r2SCAN ΔSCF on HSE06 geometries run on Al2O3/Al0.25Ga0.75N(0001) stack, Al atom (bonded to 3 N at 1.87 to 1.89 Å and 1 S at 2.24 Å; bonded to the added S; 1.7 Å into the Al0.25Ga0.75N from the interface at the N face (000-1) of Al0.25Ga0.75N) at an N dangling bond (backed by two Ga and one Al) with S in place of the N (charge 0; 0.6 Å into the Al0.25Ga0.75N from the interface at the N face (000-1) of Al0.25Ga0.75N) in a stack (remark: atoms' shifts narrowly missed their lab check; one small model of the interface; the glass has partly ordered; the frozen core made Al's shifts 12% off in test molecules) finished: Al 2p XPS peak shift towards higher binding energy from the mean peak position inside defect-free Al0.25Ga0.75N = 0.19 eV
PBEsol ΔSCF on r2SCAN geometries run on α-Al2O3 (R-3c), Ca on Al's site next to interstitial Cu, charge 0, atom: Al with 6 O at 1.80 to 2.14 Å and 1 Cu at 2.17 Å, 2.2 Å from the defect (remark: such values missed their lab check, which had only other elements) finished: Al 2p core-level shift relative to the perfect crystal = -0.22 eV
HSE06 ΔSCF run on Al2O3 on GaN(0001), Al atom (bonded to 4 O at 1.76 to 1.84 Å; 3.2 Å from the defect's centre; 4.8 Å into the amorphous Al2O3 from the interface at the Ga face (0001) of GaN) at interstitial H (charge +1; 2.6 Å into the amorphous Al2O3 from the interface at the Ga face (0001) of GaN) in a stack (remark: atoms' shifts narrowly missed their lab check; one small model of the interface; the glass has partly ordered; the frozen core made Al's shifts 12% off in test molecules) finished: Al 2p chemical shift relative to the same atom in the absence of the defect = 0.31 eV
HSE06 ΔSCF run on amorphous Al2O3 on β-Ga2O3(-201), Al atom (bonded to 3 O at 1.75 to 1.77 Å and 1 H at 1.75 Å; bonded to the added H; 0.5 Å into the amorphous Al2O3 from the interface) at an O vacancy with added H (charge +1; 0.9 Å into the amorphous Al2O3 from the interface) in a stack (remark: atoms' shifts narrowly missed their lab check; one small model of the interface; the glass has partly ordered; the frozen core made Al's shifts 12% off in test molecules) finished: Al 2p chemical shift relative to the same atom in the absence of the defect = 0.70 eV
HSE06 ΔSCF on r2SCAN geometries run on monoclinic hafnia (P2_1/c), complex of substitutional tungsten on the hafnium site and substitutional aluminum on the hafnium site, charge +1, atom: Al with 6 O at 1.85 to 2.16 Å, part of the defect (remark: such values missed their lab check, which had only other elements) finished: ΔEB(Al 2p) relative to Al_Hf (q = -1) = 0.29 eV
r2SCAN ΔSCF run on B3 aluminum arsenide, complex of the hydrogen interstitial and substitutional oxygen on the arsenic site, charge 0, atom: Al with 1 H at 1.87 Å, 1 O at 1.96 Å and 3 As at 2.55 to 2.59 Å, 1.9 Å from the defect (remark: such values missed their lab check, which had only other elements; one k-point can split like atoms by about 0.3 eV) finished: Al 2p core-level shift relative to the perfect crystal = 0.96 eV, initial-state term of ΔEB(Al 2p) (defective minus perfect crystal) = 0.84 eV, final-state contribution to the Al 2p core-level shift relative to the perfect crystal = 0.12 eV
PBEsol ΔSCF on r2SCAN geometries run on wurtzite aluminum nitride (P6_3mc), complex of a nitrogen vacancy and substitutional gallium on the aluminum site, charge +3, atom: Al with 4 N at 1.83 to 2.20 Å and 3 Al at 2.64 Å, 2.6 Å from the defect (remark: such values missed their lab check, which had only other elements) finished: Al 2p core-level shift relative to the perfect crystal = 1.67 eV
PBEsol ΔSCF on r2SCAN geometries run on h-boron nitride (P6_3/mmc), complex of a boron-on-nitrogen antisite and substitutional aluminum on the boron site, at the measured lattice, charge 0, atom: Al with 3 N at 1.80 to 2.08 Å and 1 B at 2.09 Å, part of the defect (remark: such values missed their lab check, which had only other elements) finished: ΔEB(Al 2p) relative to Al_B (q = 0) = 0.43 eV